crystal & space group & system & functional & remark & result \\
\hline
Pt$_{2}$AuAl & P4/mmm & - & optB88-vdW & doubtful & mean magnitude of the group velocity on the Fermi surface 4.600 10⁵ m/s \\
MgScSn$_{2}$ & P4/mmm & - & AM05 & doubtful & mean magnitude of the group velocity on the Fermi surface 6.166 10⁵ m/s \\
Pd3Cu & I4/mmm & - & PBEsol & - & mean magnitude of the group velocity on the Fermi surface 2.375 10⁵ m/s; direction-averaged ω$_{p}$ 5.040 eV; intraband plasma frequency ω$_{p}$ (E ∥ ab) 5.436 eV; ħω_p,c 4.135 eV; direction-averaged ρλ 7.404 10⁻¹⁶ Ω m²; (ρλ)_ab 6.713 10⁻¹⁶ Ω m² \\
RhAuSn$_{2}$ & P$\bar{3}$m1 & - & HSE06 & doubtful & mean magnitude of the group velocity on the Fermi surface 10.63 10⁵ m/s \\
ScZrRuCu & P4mm & - & LDA & doubtful & mean magnitude of the group velocity on the Fermi surface 3.616 10⁵ m/s \\
Sr$_{2}$AgCu & R3m & - & rSCAN & doubtful & mean magnitude of the group velocity on the Fermi surface 4.830 10⁵ m/s \\
La$_{2}$RhPd & P4/mmm & - & PBEsol & doubtful & mean magnitude of the group velocity on the Fermi surface 4.792 10⁵ m/s \\
SrLiCu2 & R-3m & - & HSE06 & - & mean magnitude of the group velocity on the Fermi surface 7.224 10⁵ m/s \\
CaIn$_{3}$ & Pm$\bar{3}$m & - & r2SCAN & doubtful & mean magnitude of the group velocity on the Fermi surface 10.04 10⁵ m/s \\
ZrSe & P4/nmm & in the ZrS lattice & r2SCAN & doubtful & mean magnitude of the group velocity on the Fermi surface 4.289 10⁵ m/s \\
NbS & P6$_{3}$/mmc & hexagonal wurtzite as starting point & r2SCAN & - & mean magnitude of the group velocity on the Fermi surface 3.732 10⁵ m/s; direction-averaged ω$_{p}$ 5.678 eV; intraband plasma frequency ω$_{p}$ (E ∥ ab) 4.713 eV; ħω_p,c 7.230 eV; direction-averaged ρλ 8.007 10⁻¹⁶ Ω m²; (ρλ)_ab 10.45 10⁻¹⁶ Ω m² \\
RuNi2Ag & R-3m & on the lattice of CoNi2Ag & r2SCAN & doubtful & mean magnitude of the group velocity on the Fermi surface 3.531 10⁵ m/s \\
CdAg3 & P-6m2 & - & LDA+SOC & doubtful & mean magnitude of the group velocity on the Fermi surface 11.61 10⁵ m/s \\
InSnSb$_{2}$ & R$\bar{3}$m & - & HSE06 & - & mean magnitude of the group velocity on the Fermi surface 10.72 10⁵ m/s; polycrystalline shear modulus in the Voigt-Reuss-Hill approximation 23.72 GPa; Young's modulus (Voigt–Reuss–Hill average) 62.58 GPa; elastic stiffness coefficient c$_{11}$ 93.25 GPa; elastic stiffness coefficient c$_{12}$ 34.10 GPa; elastic stiffness coefficient c$_{13}$ 46.67 GPa \\
Ti$_{3}$Au & I4/mmm & - & TPSS & doubtful & mean magnitude of the group velocity on the Fermi surface 1.785 10⁵ m/s \\
PdNi$_{2}$Sn & P4/mmm & - & HSE06 & - & mean magnitude of the group velocity on the Fermi surface 2.397 10⁵ m/s; polycrystalline shear modulus in the Voigt-Reuss-Hill approximation 73.06 GPa; Young's modulus (Voigt–Reuss–Hill average) 192.2 GPa; elastic stiffness coefficient c$_{11}$ 252.6 GPa; elastic stiffness coefficient c$_{12}$ 137.3 GPa; elastic stiffness coefficient c$_{13}$ 136.7 GPa \\
Ca$_{3}$Al & P4/mmm & in the Ca$_{3}$Mg lattice & LDA & - & mean magnitude of the group velocity on the Fermi surface 2.349 10⁵ m/s \\
PdCuGa$_{2}$ & P4/mmm & in the PdCuAl$_{2}$ lattice & HSE06 & doubtful & mean magnitude of the group velocity on the Fermi surface 12.71 10⁵ m/s \\
hcp Pd & - & - & PBEsol & doubtful & mean magnitude of the group velocity on the Fermi surface 2.317 10⁵ m/s \\
LuSi & Cmcm & - & HISS & doubtful & mean magnitude of the group velocity on the Fermi surface 6.508 10⁵ m/s \\
Al3Y & Pm-3m & on the lattice of Mg3Y & rev-vdW-DF2 & doubtful & mean magnitude of the group velocity on the Fermi surface 5.477 10⁵ m/s \\
Y$_{2}$NiMg & P4/mmm & in the Y$_{2}$NiZn lattice & rMS-RPBEl & doubtful & mean magnitude of the group velocity on the Fermi surface 4.008 10⁵ m/s \\
Bi2Pt & Fm-3m & - & WC+SOC & doubtful & mean magnitude of the group velocity on the Fermi surface 6.904 10⁵ m/s \\
BaSrPt & I4mm & on the lattice of BaSrCu & r2SCAN+rVV10 & doubtful & mean magnitude of the group velocity on the Fermi surface 2.965 10⁵ m/s \\
LaNi$_{2}$Si & R$\bar{3}$m & - & r2SCAN & - & mean magnitude of the group velocity on the Fermi surface 4.590 10⁵ m/s; direction-averaged ω$_{p}$ 4.936 eV; intraband plasma frequency ω$_{p}$ (E ∥ ab) 5.614 eV; ħω_p,c 3.172 eV; direction-averaged ρλ 11.94 10⁻¹⁶ Ω m²; (ρλ)_ab 9.364 10⁻¹⁶ Ω m² \\
AgSn & Cmcm & - & PBEsol & doubtful & mean magnitude of the group velocity on the Fermi surface 9.793 10⁵ m/s \\
Sr$_{2}$Rh & Fm$\bar{3}$m & - & TM & - & mean magnitude of the group velocity on the Fermi surface 3.194 10⁵ m/s \\
CaSi2 & P6/mmm & on the lattice of BaSi2 & r2SCAN & doubtful & mean magnitude of the group velocity on the Fermi surface 7.806 10⁵ m/s \\
HfAu & P4/nmm & on the lattice of TaAu & r2SCAN & doubtful & mean magnitude of the group velocity on the Fermi surface 4.471 10⁵ m/s \\
WTa & Fd$\bar{3}$m & - & r2SCAN+SOC & doubtful & mean magnitude of the group velocity on the Fermi surface 6.297 10⁵ m/s \\
Al$_{2}$SbAs & P4/mmm & -1.2% [110] uniaxial strain & HSE06 & doubtful & mean magnitude of the group velocity on the Fermi surface 7.640 10⁵ m/s \\
Lu$_{2}$PdAg & P4/mmm & - & HSE03 & doubtful & mean magnitude of the group velocity on the Fermi surface 7.630 10⁵ m/s \\